Compound  Space group  System  Method  Remark  Substitutional energy [eV]
intermetallic TaW₃  P4/mmm  substitutional Mo impurity at the W site (next to 8 W), sublattice concentration 1/24  GGA-PBEsol  -  0.03
cobalt indium selenide (Co₄InSe₈)  I4̄m2  substitutional Te impurity at the Se site (3-fold site), sublattice concentration 1/16  HSE  -  0.18
beta-MoSi2  P6222  Na substituting for Si, 1 in 18  HSE  doubtful: it includes the strain energy of another functional's geometry  3.42
cesium aluminum fluoride (Cs₂AlF₅)  P4/mmm  substitutional Si impurity at the Al site, sublattice concentration 1/4  N12  -  4.28
intermetallic FeGa₃  P4₂/mnm  substitutional Na impurity at the Fe site, sublattice concentration 1/8  GGA-PBEsol  doubtful  4.08
intermetallic TaIr₃  R3̄m  substitutional Nb impurity at the Ta site (site 1 of 2), sublattice concentration 1/12  GGA-PBEsol  -  0.24
Ag2Sn  P-62m  Cd substituting for Ag (13-fold site), 1 in 18  HSE  -  0.13
benitoite-type BaSi₄O₉  -  substitutional Ga impurity at the Si site (6-fold site), sublattice concentration 1/8  r²SCAN  -  4.98